compound	space group	system	method	remark	result
HfO2	Pca21	Sc on Hf's site next to Si on Hf's site, in its lowest form at each charge	DD-r2SCAN	not checked against measurements	lowest diagonal component of the elastic dipole tensor in its principal axes, for charge state -1 and a Fermi level at the valence band edge (positive if it swells the crystal) -16.7 eV; intermediate principal value of the force dipole tensor (elastic dipole, positive for dilation of the crystal) in the -1 charge state, EF at the valence band top 1.5 eV; largest eigenvalue of the defect force-dipole tensor at charge -1, with the Fermi level at the valence band edge (positive when the defect expands the lattice) 7.2 eV
w-AlN	-	Mg–S defect pair (MgAl–SN), most favourable atomic arrangement for each defect charge	r2SCAN	not checked against measurements	lowest diagonal component of the elastic dipole tensor in its principal axes, for charge state +1 and a Fermi level at the valence band edge (positive if it swells the crystal) 18.5 eV; intermediate principal value of the force dipole tensor (elastic dipole, positive for dilation of the crystal) in the +1 charge state, EF at the valence band top 22.1 eV; largest eigenvalue of the defect force-dipole tensor at charge +1, with the Fermi level at the valence band edge (positive when the defect expands the lattice) 23.6 eV
α-GaN	-	Mn–H defect pair (Mn_Ga–H_i), most favourable atomic arrangement for each defect charge	DD-r2SCAN	not checked against measurements	lowest diagonal component of the elastic dipole tensor in its principal axes, for charge state +1 and a Fermi level at the valence band edge (positive if it swells the crystal) 5.2 eV; intermediate principal value of the force dipole tensor (elastic dipole, positive for dilation of the crystal) in the +1 charge state, EF at the valence band top 10.7 eV; largest eigenvalue of the defect force-dipole tensor at charge +1, with the Fermi level at the valence band edge (positive when the defect expands the lattice) 12.9 eV
sapphire (Al2O3)	-	Hf–vacancy defect pair (HfAl–VO), most favourable atomic arrangement for each defect charge	DD-r2SCAN	the spin is unsure; the supercell may bias an open shell's anisotropy; not checked against measurements	lowest diagonal component of the elastic dipole tensor in its principal axes, for charge state -1 and a Fermi level at the valence band edge (positive if it swells the crystal) 8.1 eV; intermediate principal value of the force dipole tensor (elastic dipole, positive for dilation of the crystal) in the -1 charge state, EF at the valence band top 18.4 eV; largest eigenvalue of the defect force-dipole tensor at charge -1, with the Fermi level at the valence band edge (positive when the defect expands the lattice) 24.7 eV
4H-SiC	-	complex of a P atom occupying a Si lattice site and a vanadium atom occupying a Si lattice site, most favourable atomic arrangement for each defect charge	r2SCAN	not checked against measurements	lowest diagonal component of the elastic dipole tensor in its principal axes, for charge state +1 and a Fermi level at the valence band edge (positive if it swells the crystal) -4.1 eV; intermediate principal value of the force dipole tensor (elastic dipole, positive for dilation of the crystal) in the +1 charge state, EF at the valence band top 2.9 eV; largest eigenvalue of the defect force-dipole tensor at charge +1, with the Fermi level at the valence band edge (positive when the defect expands the lattice) 6.7 eV
ZrHfO4	No. 7	F–Ta defect pair (FO–TaHf), ordered alloy, ground-state structure in each charge state	HSE06	the pair may not be bound; the supercell may bias an open shell's anisotropy; not checked against measurements	lowest diagonal component of the elastic dipole tensor in its principal axes, for charge state +1 and a Fermi level at the valence band edge (positive if it swells the crystal) -5.6 eV; intermediate principal value of the force dipole tensor (elastic dipole, positive for dilation of the crystal) in the +1 charge state, EF at the valence band top 0.2 eV; largest eigenvalue of the defect force-dipole tensor at charge +1, with the Fermi level at the valence band edge (positive when the defect expands the lattice) 1.2 eV
C	Fd-3m	Al on C's site next to Al on C's site, in its lowest form at each charge	r2SCAN	the pair may not be bound	lowest diagonal component of the elastic dipole tensor in its principal axes, for charge state -1 and a Fermi level at the valence band edge (positive if it swells the crystal) 36.5 eV; intermediate principal value of the force dipole tensor (elastic dipole, positive for dilation of the crystal) in the -1 charge state, EF at the valence band top 56.5 eV; largest eigenvalue of the defect force-dipole tensor at charge -1, with the Fermi level at the valence band edge (positive when the defect expands the lattice) 60.0 eV
α-quartz GeO2	No. 152	interstitial Pt atom (Pt_i), lowest-energy state along the hop path	HSE06	a rival form or path lies close; not checked against measurements	lowest diagonal component of the elastic dipole tensor in its principal axes, for charge state +2 and a Fermi level at the valence band edge (positive if it swells the crystal) -3.0 eV; intermediate principal value of the force dipole tensor (elastic dipole, positive for dilation of the crystal) in the +2 charge state, EF at the valence band top 0.7 eV; largest eigenvalue of the defect force-dipole tensor at charge +2, with the Fermi level at the valence band edge (positive when the defect expands the lattice) 4.8 eV